DFT-HSE06 gives B on Si's site next to a vacancy of Si in 3C-SiC in F-43m (3C polytype, charge -1, spin 1, about Cs symmetry, nucleus: Si with 4 C at 1.84 to 1.90 Å, 3.73 Å from the atom with the most spin, mean of 2 alike) (remark: the ground state is unsure; may be spin-contaminated; the isotropic part lacks core polarization) a weakest principal silicon-29 hyperfine coupling of 14.5 MHz, an intermediate-magnitude principal value of the ²⁹Si hyperfine tensor of 14.8 MHz and a ²⁹Si A-tensor eigenvalue of greatest magnitude of 15.9 MHz.

DFT-HSE06 gives La on Hf's site next to a vacancy of O in HfSiO4 in I41/amd (charge +2, spin 1/2, about C1 symmetry, nucleus: Si with 4 O at 1.60 to 1.65 Å, 1.65 Å from the atom with the most spin) (remark: the defect's images may have set the spin's place; the isotropic part lacks core polarization) a weakest principal silicon-29 hyperfine coupling of 24.0 MHz, an intermediate-magnitude principal value of the ²⁹Si hyperfine tensor of 26.2 MHz and a ²⁹Si A-tensor eigenvalue of greatest magnitude of 27.1 MHz.

DFT-HSE06 gives a gold substitutional paired with a selenium substitutional (Au_Si–Se_Si) in Si (charge +2, spin 1/2, about Cs symmetry, nucleus: Si with 3 Si at 2.32 to 2.35 Å and 1 Au at 2.41 Å, with the most spin) (remark: the isotropic part lacks core polarization) a weakest principal silicon-29 hyperfine coupling of -37.4 MHz, an intermediate-magnitude principal value of the ²⁹Si hyperfine tensor of -38.4 MHz and a ²⁹Si A-tensor eigenvalue of greatest magnitude of -131 MHz.

DFT-HSE06 gives cadmium substituting for silicon (Cd_Si) in β-Si₃N₄ (charge -1, spin 1/2, about Cs symmetry, nucleus: Si with 4 N at 1.64 to 1.77 Å, 3.61 Å from the atom with the most spin, mean of 2 alike) (remark: the isotropic part lacks core polarization) a weakest principal silicon-29 hyperfine coupling of 2.54 MHz, an intermediate-magnitude principal value of the ²⁹Si hyperfine tensor of 3.50 MHz and a ²⁹Si A-tensor eigenvalue of greatest magnitude of 3.61 MHz.